Computed values

AlGa3N4(010) [wurtzite (11-20)]/NdAlO3(01-12) interface by r²SCAN+rVV10 → d_min (film–substrate) 1.78 angstrom